compound & space group & theory & remark & top zone-centre optical mode [cm-1] \\
\hline
Cd2HgSeTe2 & P3m1 & PET-OMAD-S (machine-learned potential) & without LO-TO splitting & 165 \\